Calculated properties

Q: What does r2SCAN+rVV10//rev-vdW-DF2 give for CH3CH2CH adsorbed on Si-terminated IrSi(011) (axes b < a < c) (remark: the same calculation in rev-vdW-DF2 missed its lab check)?
A: The ΔE$_{f}$ [CH$_{4}$(g)/H$_{2}$(g) reference] is 1.81 eV.

Task: estimate the HSE06 result for the N dopant at the O site of amorphous In-Ga-O with cation ratio In:Ga = 2:1 (averaged over sites, E$_{F}$ = CBM, ½N$_{2}$ and ½O$_{2}$ references) (remark: a learned potential made the glass; not checked against measurements, and a related check on crystals missed; a single hole may be bound too weakly).
Answer: E$_{f}$ (q = 0) 4.69 eV

Task: estimate the r²SCAN result for interstitial F in amorphous In2O3 (at a site where it rests at charge -1 as a fluoride ion, with F bonded to In at 2.29 Å, In at 2.31 Å, In at 2.35 Å, Fermi level at the conduction band minimum, against ½F2) (remark: a learned potential made the glass; not checked against measurements; one site in one model).
Answer: E$_{f}$ (q = -1) -3.01 eV

Task: estimate the rev-vdW-DF2 result for cyclo[CH(O)CHCH$_{2}$CHCHCH]* on Rh(211) (remark: this method missed its lab check).
Answer: energy of formation from H$_{2}$O(g), CH$_{4}$(g) and H$_{2}$(g) 5.12 eV

Q: What does HSE06 give for chlorine interstitial defect in amorphous In-Ga-Zn oxide of metal composition In:Ga:Zn = 5:1:6 (at a site where it rests at charge -1 as a chloride ion, with Cl bonded to Ga at 2.56 Å, Zn at 2.61 Å, Zn at 2.75 Å, In at 2.87 Å, In at 2.97 Å, Fermi level at the conduction band minimum, against ½Cl2) (remark: a learned potential made the glass; not checked against measurements; one site in one model)?
A: The E$_{f}$ (q = -1) is -0.59 eV.

Q: What does RPBE//rev-vdW-DF2 give for Co(0001) with adsorbed BOC(CH$_{3}$)(CHC(CH$_{3}$)(O)) (remark: the same calculation in rev-vdW-DF2 missed its lab check; some starts fell apart, so it may be short-lived)?
A: The ΔE$_{form}$ (ref. BH$_{3}$(g), H$_{2}$O(g), CH$_{4}$(g), H$_{2}$(g)) is 5.80 eV.

Task: estimate the rev-vdW-DF2 result for HCO on O-precovered Mo(110) (10.7 O/nm²) (simulation cell of 1.12 nm² in the surface plane) (remark: this method missed its lab check on clean surfaces; the layer has a lower arrangement that the search missed).
Answer: energy of formation from CH$_{4}$(g), H$_{2}$O(g) and H$_{2}$(g) 0.64 eV and E$_{ads}$ − E$_{ads}$(clean surface), positive if weaker 0.45 eV

Task: estimate the HSE06 result for interstitial O$_{2}$ in a-InGaZnO with In:Ga:Zn = 4:1:1 (cavity-adjacent site, triplet η¹-O$_{2}$ on Zn when q = 0, r(Zn–O) = 2.33 Å, terminal O not metal-coordinated, E$_{C}$ − E$_{F}$ = 0, relative to O$_{2}$(g)) (remark: a learned potential made the glass; not checked against measurements, and a related check on crystals missed; without dispersion; one site in one model).
Answer: E$_{f}$ (q = 0) 1.05 eV, E$_{f}$ (q = -1) 0.76 eV and E$_{f}$ (q = -2) 0.32 eV

Task: estimate the r²SCAN result for (N$_{2}$)_i in low-density a-InGaZnO$_{4}$ (ρ = 4.75 g cm⁻³) (cavity-adjacent position occupied in the 0 charge state by molecular N$_{2}$, both N atoms uncoordinated by metal, ε$_{F}$ at the CBM, chemical potential taken from N$_{2}$ gas) (remark: a learned potential made the glass; not checked against measurements; without dispersion; one site in one model).
Answer: E$_{f}$ (q = 0) -0.17 eV

Task: estimate the RPBE//rev-vdW-DF2 result for CHNH adspecies on the Si termination of TaSi$_{2}$(10$\bar{1}$2) (remark: the same calculation in rev-vdW-DF2 missed its lab check).
Answer: energy of formation from CH$_{4}$(g), NH$_{3}$(g) and H$_{2}$(g) 1.72 eV

Task: estimate the optB88-vdW//rev-vdW-DF2 result for SiFCH3 adsorbed on Co/Si-terminated CoSi(100) (remark: the same calculation in rev-vdW-DF2 missed its lab check).
Answer: ΔE$_{form}$ (ref. CH$_{4}$(g), SiH$_{4}$(g), HF(g), H$_{2}$(g)) -1.76 eV

Q: What does RPBE//rev-vdW-DF2 give for CH2C adsorbed on Si-terminated Mo3Si(110) (remark: the same calculation in rev-vdW-DF2 missed its lab check)?
A: The ΔE$_{f}$ [CH$_{4}$(g)/H$_{2}$(g) reference] is 2.82 eV.

Task: estimate the r2SCAN+rVV10//rev-vdW-DF2 result for MoO(HCl)(NH) adsorbed on Mo/N-terminated β-Mo2N(001) (remark: the same calculation in rev-vdW-DF2 missed its lab check; some starts fell apart, so it may be short-lived).
Answer: formation energy E$_{f}$ with respect to solid molybdenum and gaseous HCl, NH$_{3}$, H$_{2}$O and H$_{2}$ -1.84 eV

Q: What does optB88-vdW//rev-vdW-DF2 give for Hf(NH3)F adsorbed on Hf/N-terminated HfN(100) (remark: the same calculation in rev-vdW-DF2 missed its lab check; the program warned about an electronic state)?
A: The formation energy ΔE$_{f}$ with respect to solid hafnium and gaseous HF, NH$_{3}$ and H$_{2}$ is -2.11 eV.

Q: What does RPBE//rev-vdW-DF2 give for Si$_{2}$ adspecies on the Al termination of CuAl$_{2}$(001) (theta phase) (remark: the same calculation in rev-vdW-DF2 missed its lab check; some starts fell apart, so it may be short-lived)?
A: The ΔE$_{f}$ [SiH$_{4}$(g)/H$_{2}$(g) reference] is -0.04 eV.

Q: What does r2SCAN+rVV10//rev-vdW-DF2 give for CH$_{2}$CC adsorbed on the Al/Ni termination of NiAl(110) (remark: the same calculation in rev-vdW-DF2 missed its lab check)?
A: The ΔE$_{f}$ [CH$_{4}$(g)/H$_{2}$(g) reference] is 4.67 eV.